Computed values

orthorhombic CoPdPt [Cmcm] by r2SCAN (remark: metallic, and in good metals electrons carry most of the heat) → bulk over shear modulus 2.72, longitudinal sound speed 4.69 km/s, transverse sound speed 2.33 km/s, mean sound speed 2.62 km/s, Debye temperature 324 K, minimum lattice thermal conductivity 0.90 W/(m K)
trigonal Pd2Zn [P-3m1] by r2SCAN → plasma frequency 4.63 eV, rms Fermi velocity 6.93 ×10⁵ m/s, resistivity times mean free path 17.1 ×10⁻¹⁶ Ω m², lowest plasma frequency 4.44 eV, highest plasma frequency 4.97 eV, resistivity times mean free path along best axis 14.7 ×10⁻¹⁶ Ω m²
hexagonal PdIn2Ga3 [P6_3/mmc] by r2SCAN → mean Bader charge (Pd) -0.66 e, mean Bader charge (In) 0.33 e, mean Bader charge (Ga) 0.00 e
Ni5GaAl4 [P4/mmm] by r2SCAN → unscreened plasma energy of free electrons 7.05 eV, least unscreened plasma energy over polarisations 6.82 eV, sunlight absorbed by an opaque piece 37 %, daylight through a 10 nm film 41 %, mean interband ε2 from 800 to 2500 nm 3.1